{"formula": "orthorhombic Ta₂NbMoP₄ (tantalum niobium molybdenum phosphide)", "sg": "Pmm2", "xc": "rev-vdW-DF2", "density of states within about 0.2 eV of the Fermi energy [states/eV per atom]": 0.358}
{"formula": "tetragonal La₂AsS", "sg": "P4/mmm", "xc": "HISS", "density of states within about 0.2 eV of the Fermi energy [states/eV per atom]": 0.285, "average Fermi velocity [10⁵ m/s]": 8.583, "polycrystalline shear modulus in the Voigt-Reuss-Hill approximation [GPa]": 48.79, "E_VRH [GPa]": 121.8, "c11 [GPa]": 140.5, "c12 [GPa]": 73.35}
{"formula": "Ti3WZn2", "sg": "P4/mmm", "case": "on the lattice of Ti3WAl2", "xc": "DFT-LDA", "density of states within about 0.2 eV of the Fermi energy [states/eV per atom]": 0.841}
{"formula": "trigonal AlGeSb", "sg": "P-3m1", "case": "in the GaGeSb lattice", "xc": "optPBE-vdW", "density of states within about 0.2 eV of the Fermi energy [states/eV per atom]": 0.088}
{"formula": "1T-silicon ditelluride", "case": "+2.4% (0001) biaxial strain", "xc": "DFT-LDA", "density of states within about 0.2 eV of the Fermi energy [states/eV per atom]": 0.499, "average Fermi velocity [10⁵ m/s]": 5.632, "strain-induced change in total energy [meV atom⁻¹]": 9.544, "average in-plane normal stress (+ tensile, − compressive) [GPa]": 1.377}
{"formula": "tetragonal WNbSi₂ (tungsten niobium silicide)", "sg": "P4mm", "xc": "DFT-LDA", "density of states within about 0.2 eV of the Fermi energy [states/eV per atom]": 0.430, "average Fermi velocity [10⁵ m/s]": 4.090}
{"formula": "hexagonal YMo₂B₆ (yttrium molybdenum boride)", "sg": "P6/mmm", "case": "in the YNb₂B₆ lattice", "xc": "HSE", "density of states within about 0.2 eV of the Fermi energy [states/eV per atom]": 0.423}
{"formula": "tetragonal Y-Au-In compound YAu₂In₂", "sg": "I4/mmm", "xc": "HSE", "density of states within about 0.2 eV of the Fermi energy [states/eV per atom]": 0.400}